Formula; Space group; System; Theory; Remark; Result
ZnCl adsorbed on Rh(111); -; -; r²SCAN+rVV10//rev-vdW-DF2; "the same calculation in rev-vdW-DF2 missed its lab check; the slab's lower magnetic state isn't used"; E_form (ref. Zn(s), HCl(g), H2(g)) -1.76 eV
adsorbate-free Cu(111) against model SiOCH (methylated a-SiO2, 2.8 Si-bound CH3 and 1.4 OH per square nanometre); -; "initial uptake of TaCl5 after the inhibitor (dimethylamino)trimethylsilane (100 Pa; a layer with a one-molecule gap in each cell wherever it stays, which leaves SiOCH with none), precursor at 10 Pa"; transition-state theory on r²SCAN+rVV10 (no better than guessing on published processes); "this method missed its lab check on sticking probabilities; first steps on ideal surfaces, not a film's selectivity; one patch of a glass that a learned potential made; the limits are for a further step that takes 1 s or no time; the slab may have a lower form; this approach missed its lab check on selectivity"; "minimum log10 ratio of the uptake rate on Cu(111) to that on SiOCH at 400 °C -0.2; minimum log10 ratio of the uptake rate on Cu(111) to that on SiOCH at 550 °C -2.3; upper limit of the log10 uptake-rate ratio Cu(111)/SiOCH at 400 °C 2.0; upper limit of the log10 uptake-rate ratio Cu(111)/SiOCH at 550 °C 2.5"
phosphosilicate glass with one P to eight Si (modelled as Si32P4O74); -; reaction P-O + H2 → P-H + H-O of one molecule with one P-O bond, at one 1.55 Å bond picked as typical, with the attacked P bonded to 4 O, and the leaving O to 1 P and 1 Si at an angle of 145° to the bond, in the product; r²SCAN+rVV10; the glass is a bond-switching model; "Bader effective charge of the P being attacked 3.46 e; Bader charge q(O) of the leaving atom -1.45 e; Bader charge of the molecule-derived attacking H -0.47 e; Bader charge on the transferred H atom 0.66 e"
Pca2₁ ZrO2 with La on 6.25% and W on 3.12% of the cation sites; -; stress-free, one quasi-random Zr29La2WO64 cell; r²SCAN+rVV10; -; "average Born effective charge of La 4.36 e; average Born effective charge of Zr 5.39 e; average Born effective charge of W 6.71 e; average Born effective charge of O -2.68 e"
amorphous oxide with a metal composition of In:Ga:Zn = 4:1:1; -; "Ga atom (bonded to 4 O; 2.37 Å from the defect) at an O vacancy holding two H (charge +2; as one H on metal and a hydroxyl; the missing O was bonded to 2 In, 1 Ga and 1 Zn; nearest metals In at 1.6 Å, Ga at 2.4 Å, In at 2.5 Å, Zn at 2.8 Å and In at 3.7 Å)"; r2SCAN; "such values missed their lab check; a learned potential made the glass"; "⁷¹Ga quadrupole coupling constant (C_Q) 13.9 MHz; asymmetry parameter η of the electric field gradient tensor 0.88"
CH3I adsorbed on the Si-terminated C54 TiSi2(111) surface; -; -; detailed balance with unit sticking on optB88-vdW//rev-vdW-DF2; the same calculation in rev-vdW-DF2 missed its lab check on binding energies; "lg(k_des/s⁻¹) at T = 200 °C 9.7; lg(k_des/s⁻¹) at T = 300 °C 10.5; lg(k_des/s⁻¹) at T = 400 °C 11.1"
zinc-blende ZnSe; F-43m; interstitial H diffusion, path: the lowest for long-range travel, charge +1; HSE06; not checked against measurements; "migration barrier 0.61 eV; migration volume (positive if pressure raises the barrier) -6.7 Å^3; dE_m/dε for in-plane biaxial strain, (001) plane (ε > 0 in tension, min. over orientations) 3 meV/%; maximum ∂Em/∂ε_biax over orientations, (001) plane, tensile strain positive 60 meV/%; lower limit over orientations of the slope of hopping barrier versus tensile strain, uniaxial loading along [110] 2 meV/%; largest (most positive) strain coefficient of the migration energy among orientations, under uniaxial tension along [110] 55 meV/%"
gaseous InMe2(CH2SiMe3); -; name: dimethyl(trimethylsilylmethyl)indium; ωB97M-V//ωB97X-D3(BJ); -; "In 5p character of the added electron's orbital in the geometry-optimised anion 56 %; In 5s character of the added electron's orbital in the geometry-optimised anion 18 %; C 2p character of the added electron's orbital in the geometry-optimised anion 10 %; H 1s character of the added electron's orbital in the geometry-optimised anion 5 %; fraction of the relaxed anion's excess-electron orbital outside the occupied free-atom shells 6 %; RMS radius of the excess-electron orbital in the relaxed anion 2.4 Å"
amorphous SiO2 with 4.1 OH per nm²; -; reaction O-H* + AlMe2(OiPr) → O-AlMe(OiPr)* + CH4 (AlMe2(OiPr) = isopropoxodimethylaluminium), 1.45 nm² cell, gas at 10 Pa; transition-state theory on r²SCAN+rVV10; "this method missed its lab check on sticking probabilities; one patch of a glass that a learned potential made; the adsorbed and transition states count from slightly different forms of the surface; the slab has a lower form; with estimated vibrations"; "log10 of net reaction events per site per second at 150 °C, disregarding competing reactions 4.3; log10 of net reaction events per site per second at 250 °C, disregarding competing reactions 4.3; log10 of net reaction events per site per second at 350 °C, disregarding competing reactions 4.3; log10 of net reaction events per site per second at 450 °C, disregarding competing reactions 4.1"
Nb; Im-3m; unsupported (100) film with a thickness of 2.99 nm, made, 18 atomic layers, 300 K, current along [001]; PBEsol on rescaled r²SCAN geometries; not checked against measurements; "ballistic conductance per width G/W at -0.2 eV relative to the Fermi level 64.9 G₀/nm; ballistic conductance per width G/W at -0.1 eV relative to the Fermi level 59.7 G₀/nm; ballistic conductance per width G/W at +0.1 eV relative to the Fermi level 50.3 G₀/nm; ballistic conductance per width G/W at +0.2 eV relative to the Fermi level 43.2 G₀/nm"
unimolecular decomposition PbO2⁻ → O + PbO⁻ in vacuum; -; -; ωB97M-V//ωB97X-D3(BJ); not checked against measurements; dissociation energy D_0 3.15 eV
oxygen interstitial defect in amorphous In-Ga-Zn oxide of metal composition In:Ga:Zn = 2:1:3; -; at a site where it rests at charge 0 as a peroxide ion, with O bonded to In at 2.09 Å, In at 2.19 Å, and O bonded to In at 2.20 Å, Zn at 2.24 Å, Fermi level at the conduction band minimum, against ½O2; DD-PBE0; "a learned potential made the glass; not checked against measurements, and a related check on crystals missed; a single hole may be bound too weakly; one site in one model"; formation energy at charge -1 -0.16 eV
amorphous SiOCN with 11% H (modelled as Si40O40N18C10H14); -; one HCl molecule, at one cell's bottleneck, in a ring of 7 Si, 2 N and 5 O atoms, centred 1.75 Å from the nearest atom of the undisturbed glass, closest contact H to O 1.84 Å; transition-state theory on r²SCAN+rVV10; "not checked against measurements; the glass is a bond-switching model; for the intact gas, which may also react with the glass; uncertain by an order of magnitude or more; a real film may be far more permeable"; "log₁₀ gas permeability in mol·m/(m²·s·Pa), that cell, dilute limit, 200 °C -44.5; log₁₀ gas permeability in mol·m/(m²·s·Pa), that cell, dilute limit, 400 °C -35.9"
CdS; P63mc; (0001) ESF; r2SCAN; not checked against measurements; "fault energy per unit area 18.4 mJ/m²; unrelaxed fault energy 18.5 mJ/m²"
bare TiN(100); -; "reaction MoCl5 → MoCl4* + Cl* at a full inhibitor layer of butylamine (bound by BuNH2 → C4H10N* + ½ H2; 5.6 per nm²), 1.78 nm² cell, gas at 10 Pa"; transition-state theory on r²SCAN+rVV10; "not checked against measurements; a product has no bond to the surface, and might desorb; from a constrained structure, not a true saddle; the adsorbed precursor is ionized, so this holds only at about one per cell; the product can fall back, so it assumes a further step that takes 1 s; with estimated vibrations"; "log10 of net reaction events per site per second at 250 °C, disregarding competing reactions 1.6; log10 of net reaction events per site per second at 400 °C, disregarding competing reactions -1.0; log10 of net reaction events per site per second at 550 °C, disregarding competing reactions -3.5"
P21/c-phase Hf0.5Zr0.5O2 doped with tungsten (12.5% of cation sites), charge-balanced by cation vacancies (6.25% of cation sites); -; stress-free, one quasi-random Zr14Hf12W4O64 cell; r2SCAN; -; "mean static dielectric constant at fixed strain 19.5; smallest principal static relative permittivity, strain-clamped 16.8; intermediate principal component of the static permittivity tensor (clamped) 20.4; greatest principal value of the static relative permittivity tensor at zero strain change 21.2"